Calculated properties

Formula & Symmetry & System & measured & Functional & Remark & Result \\
\hline
CaMgCo2Al8 & Cmmm & +2% biaxial strain in the (001) plane & - & PET-OMat-S (machine-learned potential) & - & strain energy E$_s$ 3.232 meV atom⁻¹; mean in-plane stress σ$_∥$ (positive = tensile) 1.310 GPa \\
CdZnSSe & Pmm2, #25 & - & - & DFT-PBE & - & reciprocal of the direction-averaged inverse hole effective mass 0.242 m_0; polycrystalline shear modulus in the Voigt-Reuss-Hill approximation 21.55 GPa; Hill Young's modulus E$_H$ 57.26 GPa; Poisson's ratio (Voigt–Reuss–Hill average) 0.328; polycrystalline longitudinal elastic wave velocity v$_l$ 4.170 km/s \\
Sn$_2$SbTaO$_6$ & Pmm2, #25 & - & - & DFT (LDA) & doubtful: it includes the strain energy of another functional's geometry & formation energy from the elements -1.83 eV/atom \\
CuPt-ordered In$_{0.5}$Al$_{0.5}$P & R3m, #160 & (0001)-plane biaxial strain: -3.6%, cell clamped out of plane & In0.5Al0.5P (alloy, F-43m): smallest direct gap = 2.61 eV (film, 6e+17 carriers per cm³, p-type cladding layer in laser structure, photoreflectance) & HSE06@PBE & - & calculated lowest direct bandgap 2.617 eV \\
Se3Cl2 & P21/c & - & - & DFT (LDA) & doubtful & reciprocal of the direction-averaged inverse hole effective mass 1.423 m_0 \\
HgSnS2 & P4mm & - & - & DFT (LDA) & doubtful & density of states within about 0.2 eV of the Fermi energy 0.213 states/eV per atom \\
aluminum indium gallium arsenide (Al$_2$InGa$_3$As$_6$) & P31m, #157 & - & - & GFN1-xTB (tight binding) & without LO-TO splitting & highest-frequency Γ mode without LO–TO splitting 353 cm^-1 \\
GeSb$_2$STe$_3$ & - & isolated sheet & - & PET-OMAD-S (machine-learned potential) & - & formation energy from the elements -0.13 eV/atom \\
D03 Fe$_3$Ga & - & - & - & DFT-PBEsol & - & formation energy from the elements -0.13 eV/atom \\
Ti3Sn & Cmcm & - & - & PET-OMat-S (machine-learned potential) & - & average volume per atom 18.0 Å³ per atom \\
PbMg$_5$S$_3$Se$_3$ & Cm, #8 & 8 GPa & - & DFT (LDA) & - & calculated energy gap 1.48 eV \\
barium nickel vanadium oxide (BaNiV$_2$O$_7$) & Pmmn, #59 & - & - & PBE+U & - & average volume per atom 15.2 Å³ per atom \\
SrPbPBr & - & isolated sheet & - & PET-OMat-S (machine-learned potential) & - & lowest q = 0 optical phonon frequency ν$_{opt}$ (minus sign if imaginary) 55.66 cm^-1 \\
Ru$_4$Ir intermetallic & P$\bar{3}$m1, #164 & -1.5% strain applied along the [0001] axis & - & DFT (LDA) & - & calculated energy gap 0.00 eV \\
scandium aluminum silicide (Sc$_3$AlSi) & Pm$\bar{3}$m, #221 & - & - & DFT-r2SCAN & - & polycrystalline longitudinal elastic wave velocity v$_l$ 6.949 km/s; v$_t$ (polycrystal) 4.176 km/s; θ$_D$ from the mean sound velocity 473.1 K \\
O3-sodium chromium oxide & R$\bar{3}$m, #166 & - & - & DFT-PBEsol & not the ground state & reciprocal of the direction-averaged inverse hole effective mass 3.924 m_0; maximum spin magnetic moment on a single atom 2.827 μB \\
yttrium scandium indium nitride (Y$_3$Sc$_2$InN$_6$) & P2/m, #10 & +1.5% axial strain along [100] at fixed cross-section & - & PW91 & - & calculated energy gap 0.63 eV \\
Cd$_2$BeSSe$_2$ & I$\bar{4}$m2, #119 & - & - & PBE0 & - & calculated lowest direct bandgap 2.825 eV \\
Cd5S3Se2 & R3m & - & - & DFT (LDA) & - & formation energy from the elements -0.62 eV/atom \\
InYAl2N4 & Pmm2 & - & - & HSE06@PBE & - & calculated lowest direct bandgap 1.468 eV \\
lithium cesium chromate & F$\bar{4}$3m, #216 & - & - & r2SCAN+rVV10 & without LO-TO splitting & highest-frequency Γ mode without LO–TO splitting 966 cm^-1 \\
WSeTe & P3m1, #156 & (0001) plane strained biaxially by -1.2% & - & rev-vdW-DF2 & - & lattice constant a 3.377 angstrom; lattice parameter c 27.52 angstrom; theoretical density 9.539 g cm⁻³; average distance from each atom to its closest neighbor 2.618 angstrom; minimum first-shell distance around W 2.545 angstrom; d$_{max}$ from W to its first coordination shell 2.719 angstrom \\
NbSeTe & P$\bar{6}$m2, #187 & P$\bar{6}$m2 ordering, 30% unlike pairs & - & r2SCAN+rVV10 & doubtful & density of states within about 0.4 eV of the Fermi energy 0.789 states/eV per atom \\
barium calcium niobium oxide (BaCaNb$_2$O$_6$) & P4/mmm, #123 & +5.4% [001]/[110] shear strain & - & MACE-MPA-0 (machine-learned potential) & - & strain energy E$_s$ 4.885 meV atom⁻¹; shearing stress (τ) 2.148 GPa \\